Simulation summary

Q: What does r2SCAN give for monoclinic CoPt₂RuSi₄ in Pm, monoclinic (external pressure of 4.5 GPa)?
A: The longest distance from Si to its first shell of neighbours is 2.845 Å and the change in volume is -2.083 %.